Calculated properties

Within LDA, orthorhombic Hg₂SeTe (Pmc2₁) (remark: doubtful: it includes the strain energy of another functional's geometry) is found to have a heat of formation of -0.17 eV/atom. Within PET-OMat-S (machine-learned potential), CsSnI₂Br perovskite (P4/mmm) is found to have a cell volume per atom of 46.9 Å^3/atom. Within MACE-MPA-0 (machine-learned potential), orthorhombic AuGaAsCl (I2₁2₁2₁) is found to have a heat of formation of -0.35 eV/atom. Sr3NbTi2O9 (P4/mmm) was studied in PBE, where its cell volume per atom equals 12.7 Å^3/atom.